compound; case; theory; remark; stable charge state q at EF = EV (amorphous InGaZn4O7) [e]; stable charge state at the CBM of amorphous InGaZn4O7 [e]
interstitial Cu near the interface of amorphous Al2O3 on amorphous InGaZn4O7; 1.8 Å into the amorphous Al2O3 from interface 1, bonded to 4 O at charge +3, bonded to 4 O at charge +1; TASK; "one site in one model; shallow levels aren't counted"; 2; 1
W on Zn's site with added H near the interface of amorphous HfO2 on amorphous InGaZn4O7; 2.7 Å into the amorphous InGaZn4O7 from interface 1; HSE06; "one site in one model; shallow levels aren't counted; includes a wider rearrangement of the stack; its depth differs with its charge"; 5; 4